DFT results

1. Ga1 In3 S1 Se3, 2D form, +1.5% biaxial strain in its plane: r²SCAN ionization potential (IP) 6.19 eV
2. Ag1 Cu1 In1 (I4mm), +1% uniaxial strain along [001]: GGA-PBE density of states N(E) averaged over approximately E$_F$ ± 0.2 eV 0.254 states/eV per atom, avg. Fermi velocity v$_F$ 11.89 10⁵ m/s